Simulation summary

- Br in place of one Al atom 1.1 Å below the Al-terminated Al3Ta(110) surface, Br relaxes off the site: r2SCAN+rVV10 on rescaled rev-vdW-DF2 geometries (remark: the same calculation in rev-vdW-DF2 missed its lab check on pure metals; metastable, as the impurity lies lower away from the site) energy to replace one aluminum atom with bromine, referred to gaseous HBr less half a molecule of H2 and to solid aluminum 2.09 eV, segregation energy ΔE_seg referenced to a like site 4.0 Å beneath the surface (negative values favour this site) -2.24 eV
- interstitial O in a stack of orthorhombic Hf0.5Zr0.5O2 between W(001) electrodes with 6.0 more O per nm², 7.1 Å from the electrode's outer plane at interface 1, in the orthorhombic Hf0.5Zr0.5O2, 7.5×10¹³ per cm²: LAK (remark: one site in one model; the defect moves or rebonds away from this site; includes a wider rearrangement of the stack; a lone defect's would differ; far spins add noise; only one void was searched; not checked against measurements) E_f at the electrode's EF (O2 molecule reference) -4.14 eV
- extra Zn atom in fluorosilicate glass (SiOF) with 7% F, charge 0, mean over cells' lowest sites: DD-PBE0 on r2SCAN geometries (remark: not checked against measurements; the glass is a bond-switching model) dissolution energy with respect to a free Zn atom 0.16 eV
- (10-10) surface of β-Si3N4 with NH2 and NH coverages of 4.5 and 4.5 nm⁻², Hf atom (bonded to 4 Cl, and to 2 N of the surface) of intact adsorbed HfCl4, coverage 0.76 per nm²: r2SCAN on r2SCAN+rVV10 geometries atoms-in-molecules (AIM) charge on Hf in the ground state 2.44 e, Bader charge of Hf with the core hole (hole charge included) 2.45 e, core-hole-induced increase in the adsorbate's Bader electron count (overestimates CT) 0.27
- gaseous InMe(iBu), name: isobutyl(methyl)indium: ωB97M-V//ωB97X-D3(BJ) In 5p character of the vertically ionized orbital 43 %, In 5s character of the vertically ionized orbital 23 %, C 2p character of the vertically ionized orbital 21 %, fraction of the vertically ionized orbital outside the occupied free-atom shells 6 %, r_rms of the orbital vacated on vertical ionisation 2.0 Å
- the reaction RuCp(CO)* → Ru(Cp)* + CO* on Ru(0001): rev-vdW-DF2 r(Ru···C) of the scissile bond in the transition structure 3.20 Å, abs(ν_imag) at the TS, rigid slab 13 1/cm, net charge on the adsorbate at the saddle point (Bader partitioning) -0.18 e, zero-point energy correction to the forward activation energy -0.01 eV
- amorphous indium gallium zinc oxide with an atomic ratio of In:Ga:Zn = 1:1:2, mean spectrum of 8 random O atoms, defect-free, quenched sample 3, 1 eV broadening, energy scale calibrated to ZnO's measured peak: r2SCAN with half a core hole (remark: not checked against measurements; a learned potential made the glass) O K-edge XANES peak cross-section (only peak) 1.18 Mb
- Y-doped wurtzite AlN with Y on 50% of cation sites, stress-free, one quasi-random Al24Y24N48 cell: DFT (LDA) longitudinal wave velocity along the c axis at constant electric displacement 7.06 km s⁻¹